Computed values

NaInZrSe3 (P21/m) by r²SCAN (remark: without LO-TO splitting) → highest zone-center phonon 231 cm⁻¹
HfZr₂TiO₈ (P4̄2m, tetragonal), (100) in-plane biaxial strain of -1% by r²SCAN (remark: without LO-TO splitting) → highest zone-center phonon 753 cm⁻¹
CaSn₂Sb (P4/mmm, tetragonal), (001) in-plane biaxial strain of -4.5% by LDA (remark: without LO-TO splitting) → highest zone-center phonon 215 cm⁻¹
Al7N2P4As (R3m) by PBEsol (remark: without LO-TO splitting) → highest zone-center phonon 706 cm⁻¹